Computed values

Compound, Space group, Case, Theory, ΔHf of the defect at EF = E_VBM + Eg/2 in its most favorable growth limit [eV]
tetragonal GaBe2CuTe4, I-4, point defect Zn_Ga, "the study of a defect (r²SCAN, against HSE06's band edges)", -0.13